tetragonal sodium zinc gallium oxide NaZn2GaO4 (I-42m) by MACE-MPA-0 (machine-learned potential) -> compression modulus 102 GPa
tetragonal gold bismuth oxide AuBiO4 (I-4) by r²SCAN (remark: doubtful: two programs disagree under PBEsol) -> formation energy -0.38 eV per atom
Ba2CaO3 (Immm) by GGA-PBEsol -> calculated direct gap Eg,dir 1.937 eV
tetragonal WAu3 intermetallic (P4/nmm) by MACE-MPA-0 (machine-learned potential) -> formation energy 0.19 eV per atom
AuGeSiP3 (Cm) by DFT-LDA (remark: doubtful: it includes the strain energy of another functional's geometry) -> formation energy -0.10 eV per atom
orthorhombic W2Cr3Fe intermetallic (Amm2) by GGA-PBEsol -> net spin moment 0.34 μ_B/atom
Pt6In2N (Fm-3m) by SOGGA -> lowest ω_opt(Γ) (< 0 if imaginary) 20.74 cm⁻¹
RbMgTlF4 (I4mm), +1.2% biaxial strain in the (001) plane by PET-OMat-S (machine-learned potential) -> mean atomic volume 17.4 Å³/atom